MgHfAs$_2$ [R3m]
functional: DFT (r2SCAN)
unit-cell edge length a: 3.840 Å
unit cell dimension c: 19.63 Å

In3GaSb4 [Cm], Se substituting for Sb (site 6 of 8), 1 in 24
functional: DFT (r2SCAN)
remark: doubtful
ΔE$_{sub}$: -0.47 eV

Au$_3$Ag$_2$ [I4/mmm], (110) surface plane, 4.0 Å film
functional: hybrid DFT (HSE06)
theoretical bandgap energy: 0.00 eV

TiSe2O6 [R3], Bi substituting for Ti, 1 in 4
functional: optB86b-vdW
theoretical maximum gap around the Fermi energy: 2.182 eV
theoretical HOMO-LUMO energy gap ΔE$_{HL}$: 0.000 eV

InGa$_2$AlO$_6$ [R$\bar{3}$], (11$\bar{2}$0) surface plane, 7.8 Å film
functional: DFT (LDA)
remark: doubtful: it includes the strain energy of another functional's geometry
surface energy: 1.77 J m-2

Ta$_2$NbV$_3$N$_6$ [P$\bar{6}$]
functional: TM
near-Fermi-level density of states (DOS, window half-width ≈ 0.4 eV): 0.262 states/eV per atom

Ir$_3$Rh$_5$ [P4/mmm], (110) surface plane, 7.6 Å film
functional: hybrid DFT (HSE06)
remark: doubtful: it includes the strain energy of another functional's geometry
surface energy: 3.08 J m-2

ScRhIn$_5$ [P4/mmm], Y atom occupying a Sc lattice site (YSc), 1 in 4
functional: GAM
near-Fermi-level density of states (DOS, window half-width ≈ 0.4 eV): 0.354 states/eV per atom